SbTaBr8 (P2/m) by SevenNet-0+D3(BJ) (machine-learned potential) → shear modulus (VRH average) 6.04 GPa, Hill-averaged Young's modulus 15.94 GPa, Poisson's ratio from the Hill-averaged bulk and shear moduli 0.320
ordered Cd0.5Zn0.5Te (Pmc2_1) by Stillinger-Weber (force field) → shear modulus (VRH average) 20.04 GPa, Hill-averaged Young's modulus 52.69 GPa, Poisson's ratio from the Hill-averaged bulk and shear moduli 0.315, longitudinal wave speed cL in a polycrystal 3.578 km s⁻¹, polycrystalline transverse sound velocity 1.861 km s⁻¹, θD^el 197.2 K